Calculated properties

Within DD-r²SCAN, Mg substituting for Al (Mg_{Al}) in rhombohedral AlLaO3 (R-3c) (net spin 1 μB at charge 0 and 0 μB at charge -1) is found to have a mass-weighted displacement ΔQ between the charge states (0/-1) of 2.66 amu^½ Å and a largest displacement of an atom between the charge states (0/-1) of 0.18 Å.
The S-N pair (S_{C}–N_{i}) in 4H-SiC (P63mc) (on the hexagonal site of C, net spin 1 μB at charge 0 and 0 μB at charge -1, in a metastable form at charge 0) was studied in DD-r²SCAN (remark: one charge is never the lowest (negative U)), where its mass-weighted displacement ΔQ between the charge states (0/-1) equals 1.16 amu^½ Å and its largest displacement of an atom between the charge states (0/-1) equals 0.09 Å.
Within HISS, the vacancy-H pair (Va_{Si}–H_{i}) in α-quartz SiO2 (P3221) (net spin 2 μB at charge +1 and 1 μB at charge 0) is found to have a mass-weighted displacement ΔQ between the charge states (+1/0) of 8.25 amu^½ Å and a largest displacement of an atom between the charge states (+1/0) of 1.16 Å.
Mn substituting for Mg (Mn_{Mg}) in MgO (net spin 3 μB at charge +2 and 4 μB at charge +1) was studied in HISS, where its mass-weighted displacement ΔQ between the charge states (+2/+1) equals 1.68 amu^½ Å and its largest displacement of an atom between the charge states (+2/+1) equals 0.24 Å.
The Au-Li pair (Au_{Si}–Li_{i}) in Si (net spin 1 μB at charge -1 and 0 μB at charge -2) was studied in DD-r²SCAN, where its mass-weighted displacement ΔQ between the charge states (-1/-2) equals 1.64 amu^½ Å and its largest displacement of an atom between the charge states (-1/-2) equals 0.08 Å.
The Mg-vacancy pair (Mg_{Ga}–Va_{Ga}) in GaN (net spin 0 μB at charge 0 and 1 μB at charge -1, in a metastable form at charge -1) was studied in HISS, where its mass-weighted displacement ΔQ between the charge states (0/-1) equals 2.22 amu^½ Å and its largest displacement of an atom between the charge states (0/-1) equals 0.15 Å.
Within HISS, a B-on-N antisite (B_{N}) in BN (F-43m) (net spin 1 μB at charge -1 and 0 μB at charge -2) is found to have a mass-weighted displacement ΔQ between the charge states (-1/-2) of 0.60 amu^½ Å and a largest displacement of an atom between the charge states (-1/-2) of 0.09 Å.
The Mg-vacancy pair (Mg_{Hf}–Va_{O}) in baddeleyite-type HfO2 (on the O site with 3 Hf neighbours at a mean 2.08 Å, net spin 1 μB at charge +1 and 0 μB at charge 0) was studied in DD-r²SCAN (remark: one charge is never the lowest (negative U)), where its mass-weighted displacement ΔQ between the charge states (+1/0) equals 3.36 amu^½ Å and its largest displacement of an atom between the charge states (+1/0) equals 0.25 Å.
Within r²SCAN, the W-H pair (W_{Hf}–H_{i}) in ZrHfO4 (Pc) (net spin 2 μB at charge +1 and 1 μB at charge 0, in a metastable form at charge 0) is found to have a mass-weighted displacement ΔQ between the charge states (+1/0) of 2.93 amu^½ Å and a largest displacement of an atom between the charge states (+1/0) of 0.19 Å.
near-interface V_Al, Si3N4 on the polar faces of Al0.25Ga0.75N (1.4 Å into the Al0.25Ga0.75N from interface 2, the N face, (000-1), of Al0.25Ga0.75N against Si3N4, at a site bonded to 4 N) was studied in HSE (remark: one site in one model; includes a wider rearrangement of the stack; this method missed its lab check; includes rebonding), where its mass-weighted displacement ΔQ between the charge states (+3/+1) equals 15.6 amu^½ Å.
Mo substituting for Ge (Mo_{Ge}) in rutile GeO2 (net spin 2 μB at charge 0 and 3 μB at charge -1) was studied in HSE, where its mass-weighted displacement ΔQ between the charge states (0/-1) equals 0.86 amu^½ Å and its largest displacement of an atom between the charge states (0/-1) equals 0.07 Å.
an O vacancy near the interface of amorphous SiO2 on monolayer MoS2 (7.3 Å into the amorphous SiO2 from interface 2, at a site bonded to 2 Si) was studied in HSE06+D3(BJ) (remark: one site in one model; a metastable level; not converged with the cell's size; this method missed its lab check; includes rebonding), where its mass-weighted displacement ΔQ between the charge states (+2/+1) equals 28.7 amu^½ Å.
Co substituting for Zn (Co_{Zn}) in ZnO (net spin 4 μB at charge +1 and 3 μB at charge 0) was studied in HSE, where its mass-weighted displacement ΔQ between the charge states (+1/0) equals 1.32 amu^½ Å and its largest displacement of an atom between the charge states (+1/0) equals 0.12 Å.
Within r²SCAN, an interstitial W atom (W_{i}) in alpha-Al2O3 (R-3c) (net spin 0 μB at charge +4 and 1 μB at charge +3) (remark: the same atoms are lower as another defect; one charge is never the lowest (negative U); the spin is unsure; it has rearranged away from the named sites) is found to have a mass-weighted displacement ΔQ between the charge states (+4/+3) of 1.70 amu^½ Å and a largest displacement of an atom between the charge states (+4/+3) of 0.14 Å.
Within r²SCAN, O on N's site next to interstitial H in wurtzite AlN (P63mc) (net spin 1 μB at charge +1 and 0 μB at charge 0) (remark: one charge is never the lowest (negative U)) is found to have a mass-weighted displacement ΔQ between the charge states (+1/0) of 1.47 amu^½ Å and a largest displacement of an atom between the charge states (+1/0) of 0.28 Å.
Zn substituting for Si (Zn_{Si}) in zinc-blende SiGe (an ordered alloy, net spin 1 μB at charge -1 and 0 μB at charge -2) was studied in HSE, where its mass-weighted displacement ΔQ between the charge states (-1/-2) equals 1.65 amu^½ Å and its largest displacement of an atom between the charge states (-1/-2) equals 0.08 Å.